Q: What does r2SCAN+rVV10 give for Cs2Ag2ThS4 in C2/m?
A: The number of 5p electrons per cesium atom in filled states is 6.0, the occupied Cs 5p band centre relative to the VBM is -8.52 eV, the number of 4d electrons per silver atom in filled states is 9.8, the occupied Ag 4d band centre relative to the VBM is -3.55 eV, the number of 6d electrons per thorium atom in filled states is 2.3 and the number of 5f electrons per thorium atom in filled states is 0.7.